First-principles data

With PBEsol, we obtain for a neutral Ti vacancy in ZrTiC2 [R-3m] (28-atom cell, from the pure elements) a formation energy of 9.29 eV.

Calculations on a neutral Mg vacancy (4-fold site) in Mg4ZrTiO8 [C2/m] (28-atom cell, from the pure elements) with PBEsol yield a formation energy of 8.87 eV.